First-principles data

We ran DFT-LDA on cotunnite-type CaF2 and found that its conduction-band effective mass is 0.52 m_e.
When monoclinic SnHfSiO6 [P2, No. 3] is calculated with DFT (PBEsol), the conduction-band effective mass is 0.82 m_e.
We ran RPBE on SnGeSi2O8 [Pmmm] and found that its conduction-band effective mass is 0.26 m_e.
When orthorhombic HfTiO4 [Pmc21, No. 26] (+1.5% (100) biaxial strain, out-of-plane dimension fixed) is calculated with r2SCAN+D3(BJ)-ATM, the conduction-band effective mass is 1.36 m_e.
When rhombohedral Zn3CdSnSiO8 [R3m, No. 160] is calculated with DFT (PBEsol), the conduction-band effective mass is 0.23 m_e.
We ran PBE+D3(BJ) on monoclinic Rb2Ge2Br3I3 [Cm, No. 8] and found that its conduction-band effective mass is 0.11 m_e.
We ran DFT (PBEsol) on tetragonal PbMnSe2 [I41/amd, No. 141] (remark: doubtful: the gap is so narrow that the bands may be inverted) and found that its conduction-band effective mass is 0.18 m_e.
We ran DFT (PBE) on rhombohedral Pb2SSe [R3m, No. 160] and found that its conduction-band effective mass is 0.50 m_e.